| Crystal | Space group | Case | Theory | Remark | Result |
|---|---|---|---|---|---|
| amorphous In-Ga-Zn oxide (In:Ga:Zn = 10:1:1) | - | O atom (of a hydroxyl; neighbours In at 2.14 Å (which has 6 O), In at 2.20 Å (5 O), In at 2.39 Å (6 O); H at 0.974 Å; 0.97 Å from the defect) at an O vacancy holding two H (charge +2; as one H on metal and a hydroxyl; the missing O was bonded to 2 In and 1 Ga; nearest metals Ga at 1.8 Å, In at 2.0 Å, In at 2.3 Å, In at 3.2 Å and In at 3.5 Å) | r2SCAN ΔSCF | a learned potential made the glass; without the cell's charged background, about 0.2 eV higher per unit of positive charge | O 1s core-level binding energy shift relative to the O average in the defect-free film 1.81 eV |
| β-ZrF4(100) with one extra ZrF4 unit | - | reaction Zr(OiPr)3* + F* + iPrOH(g) → Zr(OiPr)4* + HF(g) at the added Zr atom (originally bonded to 6 F), 1.54 nm² cell | rev-vdW-DF2//r2SCAN+rVV10 | not checked against measurements; a state may be metastable | reaction energy of the ligand's uptake -0.05 eV |
| β-Ga2O3 | - | Li–Zn defect pair (Li_Ga–Zn_Ga), charge 0, spin 1/2, on the Ga site with 4 O at a mean 1.84 Å and the Ga site with 4 O at a mean 1.84 Å, about C1 symmetry, nucleus: Ga with 4 O at 1.83 to 1.86 Å, 3.2 Å from the atom with the most spin | r2SCAN on HSE06 geometries | the isotropic part lacks core polarization; in a test radical the isotropic part was over 25% off the all-electron value | isotropic hyperfine parameter a(⁶⁹Ga) -47.5 MHz; axial hyperfine coupling constant b of ⁶⁹Ga (with A∥ = a + 2b) 0.86 MHz |
| amorphous La2Hf2O7 | - | reaction La-O + HCl → La-Cl + H-O of one molecule with one La-O bond, at one 2.55 Å bond picked as typical, with the attacked La bonded to 8 O, and the leaving O to 2 Hf and 2 La at angles of 95°, 99° and 129° to the bond | r2SCAN+rVV10 | this method missed its lab check on reaction energies; a learned potential made the glass; other bonds change too; the search is unsure in glasses with a metal; the molecule falls apart with no barrier; the attacked bond doesn't fully break | reaction free energy (25 °C, 1 bar of each gas) -0.51 eV; reaction free energy (400 °C, 1 bar of each gas) 0.05 eV; reaction free energy (900 °C, 1 bar of each gas) 0.77 eV |
| antipolar orthorhombic (Pbca) Hf0.5Zr0.5O2 with Sr on 3.12% of the cation sites and compensating vacancies on 1.56% of the O sites | - | clamped to the polar phase's (001) plane at -1% biaxial strain, in its own lowest orientation, one quasi-random Zr16Hf15SrO63 cell | HSE06 on r2SCAN+rVV10 geometries | not checked against measurements | energy relative to the polar orthorhombic Pca2_1 film -17.1 meV per formula unit |
| amorphous indium zinc oxide with an atomic In:Zn ratio of 5:1 | - | O atom (of those within 4 Å) whose 1s level changes most at an O vacancy (charge +2) | LAK with a full core hole on r2SCAN geometries | such values missed their lab check; a learned potential made the glass; some sites aren't minima in HSE06; some sites include a lasting rearrangement of the glass | normalized first moment of the O K-edge XAS (528 to 548 eV, 1 eV broadening, aligned to the measured ZnO peak), averaged across the 4 sites with bonds to 2 In and 1 Zn 538.45 eV; 7-site mean of the normalised first moment M_1/M_0 of the O K-edge XAS for absorbers bonded to 3 In (528–548 eV integration window, 1 eV broadening, calibrated against the measured ZnO peak) 538.09 eV; normalized first moment of the O K-edge XAS (528 to 548 eV, 1 eV broadening, aligned to the measured ZnO peak), averaged across the 8 sites with bonds to 3 In and 1 Zn 538.11 eV; 13-site mean of the normalised first moment M_1/M_0 of the O K-edge XAS for absorbers bonded to 4 In (528–548 eV integration window, 1 eV broadening, calibrated against the measured ZnO peak) 538.09 eV; avg. O K-edge XAS ΔE_onset (34 sites, ref. same atom without defect) -0.27 eV; O K-edge absorption onset shift relative to the same atom without the defect, minimum over 34 sites -1.29 eV |
| amorphous gallium zinc oxide with an atomic Ga:Zn ratio of 2:1 | - | Ga atom (bonded to 4 O at 1.83 to 1.88 Å) (the lower in coupling of 2 such), defect-free, quenched sample 8 | r²SCAN | such values missed their lab check; a learned potential made the glass | ⁷¹Ga quadrupole coupling constant (C_Q) 9.6 MHz; quadrupolar asymmetry parameter η_Q 0.75 |
| tetragonal TaTiN2 | I41/amd, no. 141 | Ag at the Ta position, an ordered alloy | r²SCAN | not checked against measurements | heat of solution of silver (references: bulk Ag and bulk Ta) 3.93 eV |
| clean (0001) surface of β-Si3N4 | - | C atom (bonded to 3 H and N; C-N 1.50 Å) of intact adsorbed Ta(NMe2)5, coverage 0.67 per nm² | r2SCAN+rVV10 | the surface is metastable, as it has a lower form; at best metastable, as a reacted form is lower | shortest C–H bond length 1.07 angstrom; largest bonded C–H distance 1.09 angstrom; height relative to the topmost heavy atom of the surface before adsorption 1.7 angstrom |
| interstitially incorporated Co in amorphous ZrO2 | - | charge +1, mean over cells | HSE06 on r2SCAN geometries | not checked against measurements; a learned potential made the glass | migration barrier over 10 Å from the lowest-energy site 2.08 eV |
| amorphous In-Ga-Zn oxide (In:Ga:Zn = 3:2:1) | - | Zn atom (bonded to 4 O; 2.57 Å from the defect) at interstitial H (charge +1; as a hydroxyl; nearest metals Ga at 2.4 Å, Zn at 2.4 Å, Zn at 2.6 Å, In at 2.6 Å and In at 2.7 Å) | LAK on r2SCAN geometries | such values missed their lab check; a learned potential made the glass | zinc-67 quadrupolar coupling C_Q 32.7 MHz |
| amorphous indium gallium oxide with an atomic In:Ga ratio of 1:1 | - | In atom (bonded to 5 O; 2.88 Å from the defect) at interstitial H (charge -1; as H on metal; nearest metals Ga at 1.5 Å, Ga at 2.6 Å, Ga at 2.9 Å, In at 2.9 Å and Ga at 3.0 Å) | r²SCAN | such values missed their lab check, which had only other elements; a learned potential made the glass; usually not the lowest form at this charge; includes a lasting rearrangement of the glass | ¹¹⁵In NQCC (C_Q) 249 MHz; quadrupolar asymmetry parameter η_Q 0.80 |
| normal Si-Si bond with added fluorine near the Si(001)/SiO2 interface in model 2 | - | 1.9 Å into the Si from interface 1 | HSE06 | one site in one model; the passivant doesn't stay bonded at the defect; the defect moves or rebonds away from this site; its rebonding leaves an atom further out short of a bond | net spin moment, q = -1 0.00 μ_B; shortest bond length of the F atom, to Si, charge state -1 1.693 angstrom; intrinsic atomic orbital (IAO) partial charge of F in charge state -1 -0.59 e |
| CuAu-ordered AlGaAs2 | P-4m2, no. 115 | Rh at the Al position, an ordered alloy | r2SCAN with HSE06 band edges | a charge may not be stable | highest stable defect charge state 2 e; minimum stable charge q_min -2 e |
| In-Ga-Zn oxide (amorphous, 1:1:4 metal atomic ratio) | - | O atom (bonded to 1 In, 1 Ga and 2 Zn at 1.87 to 2.52 Å), defect-free, quenched sample 6 | r²SCAN | such values missed their lab check; a learned potential made the glass | ¹⁷O QCC (C_Q) 1.42 MHz; quadrupolar asymmetry parameter η_Q 0.88 |
| AlAs | - | In diffusing interstitially, path: the lowest for long-range travel, charge +3 | HSE06 | a rival form or path lies close; not checked against measurements | ΔP_min, lowest principal value of the transition-state elastic dipole tensor less the orientational average of the ground-state one (P > 0 for expansion) -4.6 eV; intermediate principal component of the activation elastic dipole, saddle point minus orientation-averaged ground state (positive if it expands the crystal) -1.8 eV; largest principal value of the saddle-point elastic dipole tensor relative to the orientationally averaged ground-state dipole tensor (positive for lattice expansion) 3.6 eV |